DFT results

Compound	Case	Functional	Remark	Result
gaseous W(OH)2Cl4	-	ωB97X-D3(BJ)	-	dipole moment 1.12 D
β-trisilicon tetranitride	Vac_N, charge +2, spin 1/2, on the N site with 3 Si at a mean 1.73 Å, about Cs symmetry, nucleus: Si with 3 N at 1.68 Å, 3.49 Å from the atom with the most spin	hybrid DFT (HSE06)	this charge is never the stable one; the isotropic part lacks core polarization	isotropic ²⁹Si hyperfine coupling a -86.8 MHz; axial ²⁹Si hyperfine coupling b (A∥ = a + 2b) -13.5 MHz
bare Cu(111) surface	reaction RuO4 → RuO3* + O* at a full inhibitor layer of benzenethiol (bound by PhSH → C6H5S* + ½ H2; 5.4 per nm²), at a gas pressure of 10 Pa, in a 1.48 nm² simulation cell	transition-state theory on rev-vdW-DF2//r2SCAN+rVV10	not checked against measurements; from a constrained structure, not a true saddle; the adsorbed precursor is ionized, so this holds only at about one per cell; the final products' energy is unknown; the top may be a constrained point on the way into the layer; with estimated vibrations	log10 of the net rate per site in s⁻¹, ignoring competing reactions (150 °C) -37.5; log10 of the net rate per site in s⁻¹, ignoring competing reactions (250 °C) -30.2; log10 of the net rate per site in s⁻¹, ignoring competing reactions (350 °C) -25.2
a-InGaO (In:Ga = 1:1)	Ga atom (bonded to 4 O; 3.22 Å from the defect) at an O vacancy (charge 0; the missing O was bonded to 3 In; nearest metals In at 1.8 Å, In at 2.0 Å, In at 2.0 Å, Ga at 3.2 Å and In at 3.6 Å)	DFT (r2SCAN)	such values missed their lab check; a learned potential made the glass	quadrupole coupling C_Q of ⁷¹Ga 18.3 MHz; field-gradient asymmetry η 0.31